Calculated properties

With r2SCAN, we obtain for Ag2ZnSiSe4 in I-4 (remark: doubtful) a directional harmonic mean hole mass ⟨1/mh*⟩⁻¹ of 0.438 m₀.
Calculations on InSiO3 in P-31m with LDA yield a directional harmonic mean hole mass ⟨1/mh*⟩⁻¹ of 0.982 m₀, a G_VRH of 56.55 GPa, a polycrystalline Young's modulus (Hill) of 148.6 GPa, a second-order elastic constant C11 of 251.6 GPa, a second-order elastic constant C12 of 104.0 GPa and a second-order elastic constant C13 of 81.40 GPa.
Calculations on rock-salt NaBr in Fm-3m (+2% uniaxial strain along [110]) with PBEsol yield a directional harmonic mean hole mass ⟨1/mh*⟩⁻¹ of 1.005 m₀, a strain-induced change in total energy of 0.603 meV per atom and a uniaxial normal stress (compression negative) of 0.527 GPa.
Calculations on rhombohedral C2 Rb1 S6 Sc1 in R3̄, No. 148 with r2SCAN (remark: doubtful) yield a directional harmonic mean hole mass ⟨1/mh*⟩⁻¹ of 1.249 m₀.
Calculations on monoclinic K1 Li2 S3 Sb1 Se1 in Cm, No. 8 with r2SCAN yield a directional harmonic mean hole mass ⟨1/mh*⟩⁻¹ of 1.577 m₀, a maximum zone-centre vibrational frequency of the computational cell of 379.1 cm^-1 and a KLi₂SbSe₄–KLi₂SbS₄ mixing energy (I4̄2m endmembers as reference) of 2.671 meV per atom.
With PBEsol, we obtain for rhombohedral C1 Hg1 N2 in R3̄m, No. 166 (remark: doubtful) a directional harmonic mean hole mass ⟨1/mh*⟩⁻¹ of 0.649 m₀.
Calculations on trigonal Li1 Rh1 Se2 in P3̄m1, No. 164 with PBEsol yield a directional harmonic mean hole mass ⟨1/mh*⟩⁻¹ of 0.583 m₀, a G_VRH of 35.45 GPa, a polycrystalline Young's modulus (Hill) of 89.15 GPa, a second-order elastic constant C11 of 149.2 GPa and a second-order elastic constant C12 of 53.61 GPa.
Calculations on monoclinic K1 Li1 O2 Tl2 in Cm, No. 8 with r2SCAN+D3(BJ)-ATM yield a directional harmonic mean hole mass ⟨1/mh*⟩⁻¹ of 1.508 m₀.
Calculations on tetragonal As1 Ca1 F1 Zn1 in P4/nmm, No. 129 with PBEsol (remark: doubtful) yield a directional harmonic mean hole mass ⟨1/mh*⟩⁻¹ of 0.343 m₀, a ν_VRH of 0.281, a transverse sound velocity vt of the polycrystalline aggregate of 2.616 km/s and a ΘD (elastic) of 337.6 K.
Calculations on orthorhombic Br1 Cl1 I2 Mg1 Na2 in Immm, No. 71 with r2SCAN yield a directional harmonic mean hole mass ⟨1/mh*⟩⁻¹ of 1.088 m₀.
With r2SCAN+rVV10, we obtain for trigonal Ca1 F6 Fe1 In1 in P3m1, No. 156 a directional harmonic mean hole mass ⟨1/mh*⟩⁻¹ of 1.862 m₀ and a largest single-site spin moment (m_max) of 4.104 μB.
With r2SCAN, we obtain for Mg2Ge3S3Se2 in R-3m a directional harmonic mean hole mass ⟨1/mh*⟩⁻¹ of 0.312 m₀.
Calculations on monoclinic Ag1 Se3 Sr1 Y1 in C2/m, No. 12 with PBEsol yield a directional harmonic mean hole mass ⟨1/mh*⟩⁻¹ of 0.294 m₀, a G_VRH of 27.01 GPa, a polycrystalline Young's modulus (Hill) of 69.70 GPa, a ν_VRH of 0.290, an isotropic aggregate VP of 3.990 km/s and a transverse sound velocity vt of the polycrystalline aggregate of 2.169 km/s.
With r2SCAN+rVV10, we obtain for trigonal I6 Ru1 Zr1 in P31m, No. 157 (remark: doubtful) a directional harmonic mean hole mass ⟨1/mh*⟩⁻¹ of 7.472 m₀.
With r2SCAN, we obtain for monoclinic As2 Ir2 Se1 Te1 in P2₁, No. 4 a directional harmonic mean hole mass ⟨1/mh*⟩⁻¹ of 0.414 m₀, a maximum zone-centre vibrational frequency of the computational cell of 267.2 cm^-1 and an IrAsTe–IrAsSe mixing energy (P213 endmembers as reference) of 27.40 meV per atom.
With HLE16, we obtain for orthorhombic Cs1 Na2 O6 Rb1 Ti1 Zr1 in Amm2, No. 38 (remark: doubtful) a directional harmonic mean hole mass ⟨1/mh*⟩⁻¹ of 2.402 m₀.
With r2SCAN, we obtain for rhombohedral Cs1 Sc1 Se1 Te1 in R3m, No. 160 a directional harmonic mean hole mass ⟨1/mh*⟩⁻¹ of 0.371 m₀.
With optB86b-vdW, we obtain for monoclinic Bi2 K1 Rb1 S4 in C2, No. 5 a directional harmonic mean hole mass ⟨1/mh*⟩⁻¹ of 2.863 m₀.
With PBEsol, we obtain for monoclinic Cd2 Se3 Te1 Zn2 in Cm, No. 8 a directional harmonic mean hole mass ⟨1/mh*⟩⁻¹ of 0.162 m₀.
Calculations on rhombohedral Cl6 Pb2 Rb1 Tl1 in R3, No. 146 with TASK yield a directional harmonic mean hole mass ⟨1/mh*⟩⁻¹ of 0.472 m₀.
Calculations on SnTiO3 in P21/m with LDA yield a directional harmonic mean hole mass ⟨1/mh*⟩⁻¹ of 1.360 m₀.
Calculations on tetragonal Cu1 K4 O2 S1 Tl1 in P4/mmm, No. 123 with PBEsol+U (remark: doubtful) yield a directional harmonic mean hole mass ⟨1/mh*⟩⁻¹ of 3.130 m₀.
With AM05+U, we obtain for orthorhombic Cd2 Hg2 S5 Zn1 in Imm2, No. 44 a directional harmonic mean hole mass ⟨1/mh*⟩⁻¹ of 0.195 m₀.
Calculations on monoclinic Cd3 S3 Se1 Zn1 in Pm, No. 6 with mBJ yield a directional harmonic mean hole mass ⟨1/mh*⟩⁻¹ of 0.621 m₀.